Calculated properties

[HSE06 on r²SCAN geometries] amorphous InGaZnO4, Zn atom (bonded to 3 O and 1 H; to 4 O without the defect; 1.69 Å from the defect) at an O vacancy holding two H (charge 0; as two H on metals; the missing O was bonded to 3 In and 1 Ga; nearest metals Ga at 1.7 Å, In at 2.1 Å, In at 2.3 Å, In at 2.6 Å and Zn at 3.4 Å) (remark: such values missed their lab check; a learned potential made the glass): ⁶⁷Zn NMR quadrupolar coupling parameter C_Q = 17.1 MHz